Cu₅Ru (#123) by r2SCAN => density 9.768 g/cm³, mean distance to the nearest neighbour 2.530 Å, lattice constant a 2.539 Å, lattice constant c 11.04 Å, mean distance from the Ru site to its 12 nearest neighbours 2.618 Å
ReKF₆ (#225) by PBEsol => density 3.047 g/cm³, mean distance to the nearest neighbour 1.993 Å, lattice constant a 9.043 Å, mean distance from the K site to its 6 nearest neighbours 2.618 Å
Pb4BiSbBr2 (P-1) by r2SCAN => density 8.000 g/cm³, mean distance to the nearest neighbour 3.179 Å, lattice constant a 9.140 Å, lattice constant b 9.165 Å, lattice constant c 9.171 Å
NiPdGe₂ (#99) by r2SCAN => density 8.935 g/cm³, mean distance to the nearest neighbour 2.433 Å, lattice constant a 3.403 Å, lattice constant c 4.981 Å, mean distance from the Ge site to its 10 nearest neighbours 2.684 Å
ScCo2TaO6 (R3) by PBEsol (remark: doubtful: the cells may be in different spin or electronic states, so their differences needn't come from the stated change) => density 7.095 g/cm³, mean distance to the nearest neighbour 1.967 Å, lattice constant a 5.010 Å, lattice constant c 14.21 Å, mean distance from the Co site to its 6 nearest neighbours 2.028 Å
NbHfCdC (#10) by r2SCAN => density 9.927 g/cm³, mean distance to the nearest neighbour 2.421 Å, lattice constant a 5.560 Å, lattice constant b 3.224 Å, lattice constant c 7.623 Å, β of the conventional cell 104.3 °
Bi₅GeS₅ (#12) by r2SCAN => density 7.158 g/cm³, mean distance to the nearest neighbour 2.802 Å, lattice constant a 13.11 Å, lattice constant b 5.839 Å, lattice constant c 8.145 Å, β of the conventional cell 108.0 °
Cu₆Pt (#69) by r2SCAN => density 11.07 g/cm³, mean distance to the nearest neighbour 2.462 Å, lattice constant a 2.709 Å, lattice constant b 4.346 Å, lattice constant c 29.38 Å, mean distance from the Pt site to its 14 nearest neighbours 2.759 Å
ScHf₂Mg₂ (#139) by r2SCAN => density 6.741 g/cm³, mean distance to the nearest neighbour 3.135 Å, lattice constant a 3.156 Å, lattice constant c 22.28 Å, mean distance from the Sc site to its 12 nearest neighbours 3.173 Å
ZrW2TaC4 (C2/m) by r2SCAN => density 12.82 g/cm³
body-centered cubic tungsten by r2SCAN => density 19.18 g/cm³, mean distance to the nearest neighbour 2.744 Å, lattice constant a 3.169 Å, mean distance from the W site to its 8 nearest neighbours 2.744 Å; vs measured: density = 19.3 g/cm³ (bcc, wire), a = 3.158 Å (bcc, 293 K)
silver aluminum selenide (#40) by r2SCAN => density 4.899 g/cm³, mean distance to the nearest neighbour 2.424 Å, lattice constant a 8.336 Å, lattice constant b 8.452 Å, lattice constant c 11.27 Å, mean distance from the Al site to its 4 nearest neighbours 2.444 Å; vs measured: AgAlSe2 (chalcopyrite, I-42d): density = 5.07 g/cm³ (X-ray)